Crystal  Space group  Functional  Mean atomic volume [Å³/atom]
BaAgMgCl6  C2  r²SCAN+rVV10  27.5